Computed values

r2SCAN+rVV10 run on a-Si3N4 slab terminated by NH2 (4.3 nm⁻²) and NH (4.3 nm⁻²), SiH3(NSi2H6) adsorbed, 1.16 nm² cell (remark: not checked against measurements; one patch of a glass that a learned potential made; the slab has a lower form) finished: adsorption energy of the intact molecule, negative when bound = -0.69 eV